{"formula": "HfSe3", "sg": "P2_1/m, #11", "case": "point defect Cu_{Se} (site 1 of 3), site fraction 1/24", "xc": "HSE06+D3(BJ)", "calculated gap between the highest occupied and lowest unoccupied levels [eV]": 0.000}
{"formula": "rhombohedral BiFeO3", "case": "point defect Li_{Bi}, site fraction 1/8", "xc": "DFT-PBEsol", "calculated gap between the highest occupied and lowest unoccupied levels [eV]": 0.066}
{"formula": "cubic CaSiO3 perovskite", "case": "point defect Mo_{Si}, site fraction 1/8", "xc": "DFT-HSE06", "calculated gap between the highest occupied and lowest unoccupied levels [eV]": 1.673, "total magnetization of the cell [μB]": 2}
{"formula": "Ga3Al4P6As", "sg": "R3m", "case": "Pb substituting for Ga (next to 4 P), 1 in 9", "xc": "M11", "remark": "doubtful: the step to a band edge, which was taken from another method's bands, may not hold here", "calculated gap between the highest occupied and lowest unoccupied levels [eV]": 4.150}
{"formula": "Ta2Nb6AsP7", "sg": "Amm2", "case": "neutral P interstitial, 32-atom cell", "xc": "DFT-HSE06", "calculated gap between the highest occupied and lowest unoccupied levels [eV]": 0.000}
{"formula": "Na2CoSnO4", "sg": "P2/m", "case": "Bi substituting for Sn, 1 in 4", "xc": "DFT-PBEsol", "calculated gap between the highest occupied and lowest unoccupied levels [eV]": 0.054}
{"formula": "Cs2PbF6", "sg": "P-3m1, #164", "xc": "DFT (LDA)", "calculated gap between the highest occupied and lowest unoccupied levels [eV]": 3.647}
{"formula": "As4Se3", "sg": "R-3m, #166", "xc": "rVV10", "remark": "doubtful: the k-points may have missed a band edge, or a crossing of bands", "calculated gap between the highest occupied and lowest unoccupied levels [eV]": 0.024}